{"formula": "pristine W(110) against a methylated amorphous SiO2 model of SiOCH bearing 2.8 Si-CH3 and 1.4 OH groups per nm²", "case": "initial uptake of tetrakis(dimethylamido)hafnium after the inhibitor bis(dimethylamino)dimethylsilane (100 Pa; a full layer wherever it stays), gas-phase precursor at a pressure of 10 Pa", "xc": "transition-state theory on rev-vdW-DF2//r²SCAN+rVV10 (no better than guessing on published processes)", "remark": "this method missed its lab check on sticking probabilities; first steps on ideal surfaces, not a film's selectivity; one patch of a glass that a learned potential made; the slab may have a lower form; this approach missed its lab check on selectivity; uptake on SiOCH is rough; uptake on W(110) may be too high", "log10 of the W(110)/SiOCH uptake rate ratio at 150 °C": -13.7, "log10 of the W(110)/SiOCH uptake rate ratio at 250 °C": -11.4, "log10 of the W(110)/SiOCH uptake rate ratio at 350 °C": -9.8}